Simulation summary

According to r2SCAN+rVV10, a freestanding (-201)-oriented film of θ-phase Al2O3 (C2/m, 6 cation layers thick) (indexed on a 11.8 × 2.9 × 5.6 Å cell, 2×1 cell, with 2 H2O taken up on each face per 41 Å² cell) (remark: not checked against measurements; sensitive to the arrangement of H) has an absolute vacuum-level difference between the two surfaces of 0.01 eV and an ionisation energy change ΔIE from the bare film (bulk band-edge reference, two-face average) of -0.22 eV. At the ωB97M-V/SMD//B3LYP-D4 with no outer waters level, the aqueous conversion of [Cu(C6H4O2)2]³⁻ (roughly seesaw, singlet, ligand bound by 4 phenolic O) to [Cu(C6H4O2)2]³⁻ (T-shaped, singlet, ligand bound by 3 phenolic O) (ligand, in any protonation state: catecholate) (remark: not checked against measurements) shows a change in standard Gibbs free energy at 25 °C of -1.5 kJ mol⁻¹.